First-principles data

* ordered In0.5Ga0.5As0.25P0.75 (P3m1, #156): PET-OMAD-S (machine-learned potential) (remark: without LO-TO splitting) ω_max(Γ) 351 1/cm
* HfVI6 (hafnium vanadium iodide) (C2/m, #12): r²SCAN+D3(BJ)-ATM net magnetic moment μ 0.0 μB per atom
* dicalcium cuprate (Immm, #71), -3% uniaxial strain along [100]: HSE06 hybrid DFT softest optical mode frequency at q = 0 (negative if unstable) 160.1 1/cm
* Sn5S2Se2Te (R3m): HSE06 hybrid DFT calculated bandgap energy 0.3 eV